Calculated properties

Mo in Im-3m, ordered substitutional alloy with Ru occupying 1/16 of the Mo sites, uncharged Mo15Ru ordered cell, symmetry Pm-3m, pulled along [100] under uniaxial stress
functional: r²SCAN
spacing of the Mo-Mo neighbours stretched most by the load at 0% strain in tension: 3.163 angstrom
spacing of the Mo-Mo neighbours stretched most by the load at 1% strain in tension: 3.196 angstrom
spacing of the Mo-Mo neighbours stretched most by the load at 2.5% strain in tension: 3.246 angstrom
spacing of the Mo-Mo neighbours stretched most by the load at 5% strain in tension: 3.329 angstrom
spacing of the Mo-Mo neighbours stretched most by the load at 7.5% strain in tension: 3.415 angstrom
spacing of the Mo-Mo neighbours stretched most by the load at 10% strain in tension: 3.503 angstrom